Computed values

Calculations on a Bi-on-Ge substitution (Bi_{Ge}) in Ge3Si3N8 (space group R-3m) (1 in 6) with DFT (PBE) yield a substitution energy of 5.61 eV.
Calculations on an As-on-Ge substitution (As_{Ge}) in GeSi3 (space group R-3) (1 in 8) with TPSS (remark: doubtful: it includes the strain energy of another functional's geometry) yield a substitution energy of 0.17 eV.
Calculations on a Cd-on-In substitution (Cd_{In}) in blue gold (AuIn2) (1 in 16) with PET-MAD-S 1.6 (machine-learned potential) yield a substitution energy of 0.09 eV.
With rSCAN, we obtain for a Se-on-S substitution (Se_{S}) (next to 2 Cd, 1 Co and 1 Sb) in CoCdSb2S2 (space group Pm) (1 in 8) (remark: doubtful: it includes the strain energy of another functional's geometry) a substitution energy of 0.21 eV.
With DFT-LDA, we obtain for a Mg-on-Li substitution (Mg_{Li}) in LiZnP (space group F-43m) (1 in 16) (remark: doubtful: it includes the strain energy of another functional's geometry) a substitution energy of 1.84 eV.
Calculations on a Zn-on-Al substitution (Zn_{Al}) (next to 4 Ag, 1 Cu and 1 Ni) in NiAg2Cu2Al5 (space group Cm) (1 in 15) with r2SCAN meta-GGA (remark: doubtful: it includes the strain energy of another functional's geometry) yield a substitution energy of 0.27 eV.
With PBE+D3(BJ), we obtain for a Cl-on-S substitution (Cl_{S}) in demicheleite-(I) (BiSI) (1 in 8) a substitution energy of 0.30 eV.
Calculations on an In-on-Mn substitution (In_{Mn}) in MnHfO3 (space group R3c) (1 in 8) with DFT-LDA yield a substitution energy of 1.22 eV.
With DFT (PBE), we obtain for a N-on-B substitution (N_{B}) (site 2 of 3) in MoB2 (space group P6_3/mmc) (1 in 32) a substitution energy of 4.33 eV.
Calculations on a P-on-O substitution (P_{O}) in Al2O3 (space group R-3) (1 in 24) with DFT (PBEsol) (remark: doubtful: it includes the strain energy of another functional's geometry) yield a substitution energy of 8.76 eV.
With DFT (PBE), we obtain for a Se-on-As substitution (Se_{As}) in InAlAsSb (space group R3m) (1 in 7) (remark: doubtful: it includes the strain energy of another functional's geometry) a substitution energy of 0.19 eV.
With DFT (PBEsol), we obtain for an As-on-P substitution (As_{P}) in hexagonal Li3P (under +2% of biaxial strain in the (0001) plane, 1 in 18) a substitution energy of -0.06 eV.
Calculations on a Sn-on-Fe substitution (Sn_{Fe}) in rhombohedral BiFeO3 (1 in 6) with revPBE (remark: doubtful: it includes the strain energy of another functional's geometry) yield a substitution energy of 0.66 eV.
Calculations on Nb substituting for W in tetragonal WO3 (space group P4/ncc) (1 in 8) with DFT-LDA (remark: doubtful: it includes the strain energy of another functional's geometry) yield a substitution energy of 0.44 eV.
Calculations on a Pb-on-Li substitution (Pb_{Li}) (site 2 of 2) in Li2CdSiGe2 (space group R3m) (1 in 8) with DFT (PBE) yield a substitution energy of 1.83 eV.
With optB88-vdW, we obtain for Cu substituting for Ni (4-fold site) in Ni3S4 (space group I41/amd) (1 in 12) (remark: doubtful: it includes the strain energy of another functional's geometry) a substitution energy of 0.48 eV.